Computed values

With DFT (r2SCAN), we obtain for Li₄Ba₂GeSi (Pmm2) a heat of formation of -0.41 eV/atom.

With DFT (r2SCAN), we obtain for Ti₂Nb₄C₃P₃ (C2/c) a heat of formation of -1.01 eV/atom.